{"formula": "Zn3Hg3CdTe7", "sg": "R3m", "case": "neutral Hg antisite on the Zn site (site 3 of 3), relative to the pure elements, supercell of 42 atoms", "xc": "DFT-PBEsol", "remark": "doubtful: it includes the strain energy of another functional's geometry", "formation energy [eV]": 0.42}
{"formula": "Al2AuZr", "case": "slab cut parallel to the (001) plane, ca. 13 Å thick, in the ordered crystal's own setting, outermost Al sites occupied by Ga", "xc": "DFT-PBEsol", "mean distance to the nearest neighbour [Å]": 2.638, "height between the outermost atoms [Å]": 12.49, "distance from a replaced site to the nearest atom of the rest of the film [Å]": 2.574}
{"formula": "Pt5Co", "sg": "Amm2", "xc": "hybrid DFT (HSE06)", "largest spin moment on one atom [μB]": 2.496}
{"formula": "EuLi2GeS4", "sg": "I-42m", "case": "(100) facet, 9.7 Å thick", "xc": "DFT-PBEsol", "net magnetic moment [μB per atom]": 0.88}
{"formula": "Sn3Ge3Si", "sg": "Cm", "xc": "DFT (r2SCAN)", "lattice constant a [Å]": 7.377, "lattice constant b [Å]": 4.259, "lattice constant c [Å]": 24.59}
{"formula": "Zr4SnSe5Te5", "sg": "P3m1", "case": "P substituting for Se (site 5 of 5), 1 in 20", "xc": "DFT (r2SCAN)", "density of states within about 0.4 eV of the Fermi level [states/eV per atom]": 0.212}
{"formula": "Ru2YGeSi", "sg": "I4mm", "case": "(100) facet, 4.2 Å thick", "xc": "DFT-PBEsol", "density of states within about 0.2 eV of the Fermi level [states/eV per atom]": 0.972}
{"formula": "Cu5Ni", "sg": "P-3m1", "case": "(11-20) facet, 6.3 Å thick", "xc": "HSE12s", "remark": "doubtful", "work function [eV]": 4.21}
{"formula": "AgMo6", "sg": "Fmmm", "xc": "PET-OMAD-S (machine-learned potential)", "volume [Å³ per atom]": 15.5}
{"formula": "Y2CaO2", "sg": "I4/mmm", "case": "(100) facet, 9.7 Å thick", "xc": "DFT (LDA)", "remark": "doubtful: it includes the strain energy of another functional's geometry", "surface energy [J/m²]": 0.87}
{"formula": "MoNbN", "sg": "P4/nmm", "xc": "hybrid DFT (HSE06)", "density of states within about 0.4 eV of the Fermi level [states/eV per atom]": 0.249}
{"formula": "half-Heusler BiNiSc", "case": "(110) facet, 10.9 Å thick", "xc": "DFT (r2SCAN)", "mean distance to the nearest neighbour [Å]": 2.598, "distance between the film's outermost nuclei [Å]": 9.219, "shortest distance between two atoms [Å]": 2.425}